We ran r2SCAN on TaZr<sub>2</sub>C<sub>3</sub> (space group I4/mmm) and found that its shear modulus is 201 GPa, its Young's modulus is 481 GPa, its Poisson ratio is 0.19, its density is 8.96 g/cm³, its hydrostatic bulk modulus is 263 GPa and its universal anisotropy index is 0.03. When RhRuCa<sub>2</sub>Si<sub>2</sub> (space group P-4m2) is calculated with r2SCAN, the shear modulus is 53.8 GPa, the Young's modulus is 132 GPa, the Poisson ratio is 0.22, the density is 4.77 g/cm³, the hydrostatic bulk modulus is 70.2 GPa and the universal anisotropy index is 1.2. When TlAs<sub>4</sub>O<sub>6</sub>Br (space group P6/mmm) is calculated with r2SCAN+rVV10, the shear modulus is 24.6 GPa, the Young's modulus is 63.1 GPa, the Poisson ratio is 0.28, the density is 5.26 g/cm³, the hydrostatic bulk modulus is 34.6 GPa and the universal anisotropy index is 5.1. We ran r2SCAN on Co<sub>8</sub>N (space group Fm-3m) and found that its shear modulus is 100 GPa, its Young's modulus is 261 GPa, its Poisson ratio is 0.30, its density is 8.75 g/cm³, its hydrostatic bulk modulus is 221 GPa and its universal anisotropy index is 0.29.